First-principles data

| compound | symmetry | theory | nearest neighbours (Co–Ge) [Å] | nearest neighbours (Nd–Ge) [Å] |
|---|---|---|---|---|
| NdCo2Ge2 | I4/mmm | DFT-r2SCAN | 2.35 | 3.19 |